First-principles data

Calculations on ZnNi3O7 (R-3, rhombohedral) with HSE06 yield a computed band gap of 2.68 eV.